Computed values

Fe₂MnMgN (P4/mmm) by PBEsol+DMFT => largest local d moment surviving at long times in the paramagnet 2.016 μ_B, maximum short-time (τ = 0) d-shell moment 2.644 μ_B
Pt₂Sn₂VS₁₀ (P3̄m1), using the VSn₂Pt₂Se₁₀ cell parameters by PBEsol+DMFT => largest local d moment surviving at long times in the paramagnet 1.998 μ_B, maximum short-time (τ = 0) d-shell moment 2.511 μ_B, m*/m_band 2.704
Zr2FeIr2CoAl2 (P-4m2), on the lattice of Ti2FeIr2CoAl2 by PBEsol+DMFT => largest local d moment surviving at long times in the paramagnet 0.470 μ_B, maximum short-time (τ = 0) d-shell moment 1.607 μ_B, m*/m_band 1.611
Ni₄CoMn₂ (Imm2) by PBEsol+DMFT => largest local d moment surviving at long times in the paramagnet 2.740 μ_B, maximum short-time (τ = 0) d-shell moment 3.133 μ_B
NbMo2CrN4 (P3m1) by PBEsol+DMFT => largest local d moment surviving at long times in the paramagnet 1.760 μ_B, maximum short-time (τ = 0) d-shell moment 2.417 μ_B
AgCr₃O₈ (C2/m) by PBEsol+DMFT => largest local d moment surviving at long times in the paramagnet 2.741 μ_B, maximum short-time (τ = 0) d-shell moment 2.951 μ_B
PdPtFe₆ (Fm3̄m), uniaxial strain ε = +0.5% along [001] by PBEsol+DMFT => largest local d moment surviving at long times in the paramagnet 2.042 μ_B, maximum short-time (τ = 0) d-shell moment 2.517 μ_B
MoSi4C5 (R3m), +1% biaxial strain in the (0001) plane by PBEsol+DMFT => largest local d moment surviving at long times in the paramagnet 0.159 μ_B, maximum short-time (τ = 0) d-shell moment 1.748 μ_B, m*/m_band 1.133
CuCo₃AlTa (R3m) by PBEsol+DMFT => largest local d moment surviving at long times in the paramagnet 0.355 μ_B, maximum short-time (τ = 0) d-shell moment 1.467 μ_B, m*/m_band 1.544
PdPt₅Ta₄ (P4/mmm) by PBEsol+DMFT => largest local d moment surviving at long times in the paramagnet 0.051 μ_B, maximum short-time (τ = 0) d-shell moment 0.743 μ_B, m*/m_band 1.015
Sr2NiO3Br (P4/nmm) by PBEsol+DMFT => largest local d moment surviving at long times in the paramagnet 0.904 μ_B, maximum short-time (τ = 0) d-shell moment 1.448 μ_B, m*/m_band 2.658
Mn₅Fe (P4/mmm), using the FeNi₅ cell parameters by PBEsol+DMFT => largest local d moment surviving at long times in the paramagnet 0.703 μ_B, maximum short-time (τ = 0) d-shell moment 2.161 μ_B, m*/m_band 1.863
Cu₃V (Pm3̄m) by PBEsol+DMFT => largest local d moment surviving at long times in the paramagnet 3.013 μ_B, maximum short-time (τ = 0) d-shell moment 3.273 μ_B
Cd2WVN4 (P-6m2), on the lattice of Cd2WMoN4 by PBEsol+DMFT => largest local d moment surviving at long times in the paramagnet 0.565 μ_B, maximum short-time (τ = 0) d-shell moment 1.697 μ_B, m*/m_band 1.762
FeLuSr₂O₆ (Fm3̄m), (001) biaxial strain, ε = +1% by PBEsol+DMFT (remark: not the ground state) => largest local d moment surviving at long times in the paramagnet 2.901 μ_B, maximum short-time (τ = 0) d-shell moment 3.158 μ_B
orthorhombic MnCoSi (Pnma), +3% biaxial strain in the (001) plane, other dimensions held by PBEsol+DMFT => largest local d moment surviving at long times in the paramagnet 2.944 μ_B, maximum short-time (τ = 0) d-shell moment 3.236 μ_B
Ni₃CoTi₄ (Fmm2), using the Mn₄CoNi₃ cell parameters by PBEsol+DMFT => largest local d moment surviving at long times in the paramagnet 0.128 μ_B, maximum short-time (τ = 0) d-shell moment 1.648 μ_B, m*/m_band 1.196
Fe₂CrCSn (P4/mmm), (001) biaxial strain, ε = +1% by PBEsol+DMFT => largest local d moment surviving at long times in the paramagnet 1.028 μ_B, maximum short-time (τ = 0) d-shell moment 2.123 μ_B, m*/m_band 2.536
CoIrLu₂ (P4/mmm), under an applied pressure of 2.5 GPa by PBEsol+DMFT => largest local d moment surviving at long times in the paramagnet 0.467 μ_B, maximum short-time (τ = 0) d-shell moment 1.493 μ_B, m*/m_band 1.790
PtNi (R-3m) by PBEsol+DMFT => largest local d moment surviving at long times in the paramagnet 0.523 μ_B, maximum short-time (τ = 0) d-shell moment 1.054 μ_B, m*/m_band 2.396
WTi₃CN₂ (Imm2) by PBEsol+DMFT => largest local d moment surviving at long times in the paramagnet 0.072 μ_B, maximum short-time (τ = 0) d-shell moment 1.536 μ_B, m*/m_band 1.098
Pt₅CrP (P4/mmm) by PBEsol+DMFT => largest local d moment surviving at long times in the paramagnet 3.647 μ_B, maximum short-time (τ = 0) d-shell moment 3.858 μ_B
CoLa₂MgO₆ (R3̄) by PBEsol+DMFT => largest local d moment surviving at long times in the paramagnet 0.984 μ_B, maximum short-time (τ = 0) d-shell moment 1.532 μ_B
HfTaMo2O8 (C2/m) by PBEsol+DMFT => largest local d moment surviving at long times in the paramagnet 2.235 μ_B, maximum short-time (τ = 0) d-shell moment 2.532 μ_B
Ruddlesden–Popper V₂Sr₃O₇ (I4/mmm), +3.6% strain along [100], no Poisson relaxation by PBEsol+DMFT => largest local d moment surviving at long times in the paramagnet 0.567 μ_B, maximum short-time (τ = 0) d-shell moment 1.585 μ_B, m*/m_band 1.843
FeSeO (P2₁/c), under an applied pressure of 20 GPa by PBEsol+DMFT (remark: doubtful: the result may owe much to the strain of another method's geometry) => largest local d moment surviving at long times in the paramagnet 0.000 μ_B
LuVF6 (Fm-3m) by PBEsol+DMFT => largest local d moment surviving at long times in the paramagnet 1.964 μ_B, maximum short-time (τ = 0) d-shell moment 2.080 μ_B
YRu2Cd3 (P6/mmm) by PBEsol+DMFT => largest local d moment surviving at long times in the paramagnet 0.306 μ_B, maximum short-time (τ = 0) d-shell moment 1.495 μ_B, m*/m_band 1.280
NbTaLu₂O₈ (P2), using the Gd₂TaNbO₈ cell parameters by PBEsol+DMFT => largest local d moment surviving at long times in the paramagnet 0.031 μ_B, maximum short-time (τ = 0) d-shell moment 1.363 μ_B
Ba3HfMn2O9 (P-3m1), +4.5% shear strain between [0001] and [11-20] by PBEsol+DMFT => largest local d moment surviving at long times in the paramagnet 2.977 μ_B, maximum short-time (τ = 0) d-shell moment 3.179 μ_B
TiTa4Fe5 (P4/mmm), -2.4% biaxial strain in the (001) plane by PBEsol+DMFT => largest local d moment surviving at long times in the paramagnet 0.737 μ_B, maximum short-time (τ = 0) d-shell moment 1.801 μ_B, m*/m_band 1.828
Cu₂IrTe₆ (P3̄1m) by PBEsol+DMFT => largest local d moment surviving at long times in the paramagnet 0.003 μ_B, maximum short-time (τ = 0) d-shell moment 0.383 μ_B, m*/m_band 1.001